Calculated properties

LDA gives the polar Pca2₁ phase of Hf0.5Zr0.5O2 with 6.25 cat.% Y and 6.25 cat.% P (unstressed, one Hf14Zr14Y2P2O64 special quasi-random structure, single-domain, long axis labelled 1, positive 3 along the polarization relative to the fluorite parent phase) (remark: not checked against measurements) a piezoelectric tensor element e31 of -0.70 C/m², a piezoelectric tensor element e32 of -1.33 C/m², a piezoelectric tensor element e15 of 0.11 C/m² and a piezoelectric tensor element e24 of 0.85 C/m².